First-principles data

Q: What does r2SCAN give for PtGa2Al6 in Immm?
A: The shortest Pt–Al distance is 2.51 Å and the shortest Ga–Al distance is 2.61 Å.

Task: estimate the r2SCAN result for Al4PtIr3La2 in P-4m2, tetragonal.
Answer: DOS(E_F) (with SOC) 0.53 per eV per atom and atomization energy per atom with SOC 5.63 eV/atom